Task: estimate the r2SCAN with HSE06 band edges result for Ge₅Si₁₁ (P1).
Answer: p-type pinning level above the valence band edge -1.50 eV and n-type pinning energy below the conduction band minimum -0.99 eV

Q: What does r2SCAN with HSE06 band edges give for stannite-type CuZn₂GaSe₄?
A: The p-type pinning level above the valence band edge is 0.26 eV and the n-type pinning energy below the conduction band minimum is 0.55 eV.

Q: What does r2SCAN with HSE06 band edges give for zinc-blende ZnO?
A: The p-type pinning level above the valence band edge is -0.03 eV and the n-type pinning energy below the conduction band minimum is -2.06 eV.

Q: What does r2SCAN with HSE06 band edges give for La₂SnS₅ (Pbam)?
A: The p-type pinning level above the valence band edge is -0.01 eV and the n-type pinning energy below the conduction band minimum is -0.81 eV.